compound  space group  case  theory  remark  result
YRu2P2  I4/mmm  -  GGA-PBEsol  -  density of states within about 0.2 eV of the Fermi energy 0.374 states/eV per atom
L12 ScAl3  -  (001) in-plane biaxial strain of +1.5%  GGA-PBE  -  density of states within about 0.2 eV of the Fermi energy 0.347 states/eV per atom; mean Fermi velocity ⟨vF⟩ 6.865 10⁵ m/s; energy difference ΔE with respect to the unstrained lattice 4.334 meV per atom; ⟨σ∥⟩ (tension positive) 2.714 GPa
Hf4TaN5  I4/mmm  -  GGA-PBEsol  doubtful  density of states within about 0.2 eV of the Fermi energy 0.324 states/eV per atom
PtAl  Pm-3m  keeping the NiAl lattice  GGA-PBE  -  density of states within about 0.2 eV of the Fermi energy 0.305 states/eV per atom
ZnGeN2  P-6m2  on the lattice of ZnSiN2  PBE+D3(BJ)  doubtful  density of states within about 0.2 eV of the Fermi energy 0.278 states/eV per atom
L12 Ag3In  -  -  SCAN  doubtful  density of states within about 0.2 eV of the Fermi energy 0.281 states/eV per atom
L12 TiPt3  -  +2.4% equibiaxial strain in (001), other strain components zero  MS2  -  density of states within about 0.2 eV of the Fermi energy 0.345 states/eV per atom; mean Fermi velocity ⟨vF⟩ 2.838 10⁵ m/s
1T'-TaTe2  C2/m  -4.5% uniaxial strain along [100]  LDA  -  density of states within about 0.2 eV of the Fermi energy 0.354 states/eV per atom